1. (2×2)-O_hcp/Ru(0001) at θ_O = 0.25, N atom (bonded to 2 C and Zr, and to Ru of the surface) of intact adsorbed ZrCp(NMe2)3, coverage 0.99 per nm²: r2SCAN ΔSCF on r2SCAN+rVV10 geometries (remark: not checked against measurements) core-level N 1s binding-energy shift (relative to N bonded to 2 C and Zr in gaseous ZrCp(NMe2)3, a mean over 3 such atoms, after adding the adsorbate-free surface's work function) 0.37 eV, initial-state part of the N 1s shift (relative to N bonded to 2 C and Zr in gaseous ZrCp(NMe2)3, a mean over 3 such atoms, after adding the adsorbate-free surface's work function) 2.67 eV, final-state (screening) part of the N 1s shift (relative to N bonded to 2 C and Zr in gaseous ZrCp(NMe2)3, a mean over 3 such atoms, after adding the adsorbate-free surface's work function) -2.30 eV
2. bare Ti(0001), N atom (in C4H10NSi; bonded to 2 C and Si) of reacted SiMe2(NMe2)2 (split into C4H10NSi (on Ti), 2 × H (on Ti) and C2H6N (on Ti)), coverage 0.84 per nm²: PBEsol ΔSCF on r2SCAN+rVV10 geometries (remark: not checked against measurements; other products may be lower; the hole is probably overscreened in this small cell) vacuum-referenced N 1s binding-energy shift (work function of the adsorbate-free surface added) vs. gas-phase SiMe2(NMe2)2 (N bonded to 2 C and Si) -0.31 eV
3. (0001) GaN capped with Al2SiO5, N atom (bonded to 1 Si at 1.89 Å and 3 Ga at 1.97 to 1.98 Å; bonded to the added Si; 1.6 Å into the GaN from the interface at the Ga face (0001) of GaN) at a Ga dangling bond (backed by three N) with Si in place of the Ga (charge 0; 0.7 Å into the GaN from the interface at the Ga face (0001) of GaN) in a stack: r2SCAN ΔSCF on HSE06 geometries (remark: atoms' shifts narrowly missed their lab check; one small model of the interface) N 1s core-level shift (CLS) referenced to the same atom in the defect-free cell 0.16 eV
4. Al0.25Ga0.75N with Si3N4 films on its polar faces, N atom (bonded to 1 H at 1.02 Å and 2 Si at 1.69 to 1.72 Å; 2.8 Å from the defect's centre; 2.8 Å into the amorphous Si3N4 from the interface at the metal face (0001) of Al0.25Ga0.75N) at an N dangling bond (backed by two Si and one Ga) (charge -1; 1.1 Å into the amorphous Si3N4 from the interface at the metal face (0001) of Al0.25Ga0.75N) in a stack: HSE06 ΔSCF (remark: atoms' shifts narrowly missed their lab check; one small model of the interface) N 1s core-level shift (CLS) referenced to the same atom in the defect-free cell -0.81 eV